DFT results

At the PBE0@PBE level, the (001) surface of BiS2 (C2/m) (13.2 Å film) shows a theoretical direct gap E$_{g}$,dir of 2.740 eV. At the HSE06+D3(BJ) level, CdHgSSe (P3m1) shows a theoretical direct gap E$_{g}$,dir of 0.717 eV.